At the r2SCAN+rVV10 level, the orthorhombic Ca2 Cu1 Ni1 Sn4(110) surface (Amm2) (7.8 Å film) shows a workfunction of 3.96 eV.